DFT results

At the DFT (PBE) level, the Hf-Zr-V compound HfZr₃V₂ (Fd-3m) shows a lattice constant a of 12.36 Å.
At the r2SCAN meta-GGA level, Cd₃TeS₂ (Cmc2₁) (+3.6% uniaxial deformation along [100]) shows a lattice constant a of 13.44 Å, a lattice constant b of 7.322 Å, a lattice constant c of 6.979 Å, a density of 5.117 g/cm³, a mean distance to the nearest neighbour of 2.608 Å and a shortest distance from Te to its first shell of neighbours of 2.832 Å.
According to DFT (PBEsol), cobalt hafnium silicide (Co₂HfSi₂) (I4/mmm) (biaxially strained by -1.6% in the (001) plane) has a lattice constant a of 3.639 Å, a lattice constant c of 9.670 Å, a density of 9.142 g/cm³, a mean distance to the nearest neighbour of 2.334 Å, a shortest distance from Hf to its first shell of neighbours of 2.823 Å and a longest distance from Hf to its first shell of neighbours of 3.026 Å.
According to DFT (PBEsol), La2ZnTiO6 (R-3) has a lattice constant a of 5.606 Å, a lattice constant c of 13.34 Å, a density of 6.683 g/cm³, a mean distance to the nearest neighbour of 2.045 Å, a shortest distance from Zn to its first shell of neighbours of 2.075 Å and a longest distance from Zn to its first shell of neighbours of 2.075 Å.